DFT results

Formula & Space group & Case & Functional & Result \\
\hline
ordered In0.75Ga0.25Se & R3m, rhombohedral & - & r²SCAN+D3(BJ) & E_f -0.65 eV atom⁻¹ \\
Ba3Sr2SnS6 & C2, monoclinic & - & MACE-MPA-0 (machine-learned potential) & modulus of rigidity (Hill average) 24.18 GPa; Young's modulus E in the Hill approximation 59.84 GPa; Poisson's ratio (Hill) 0.237; longitudinal wave velocity of the polycrystalline aggregate 4.164 km s⁻¹; transverse acoustic velocity vT in polycrystalline form 2.444 km s⁻¹; Debye temperature (elastic) 257.6 K \\
Ga2SeTe2 & R-3m, rhombohedral & lattice fixed to that of Sb2SeTe2 & optPBE-vdW & near-Fermi-level density of states (DOS, window half-width ≈ 0.2 eV) 0.668 states/eV per atom \\
InGa3PSb3 & P3m1, trigonal & uniaxial [0001] strain of +2%, laterally clamped & r2SCAN & E_strain 4.235 meV per atom; tension-positive uniaxial stress 2.374 GPa \\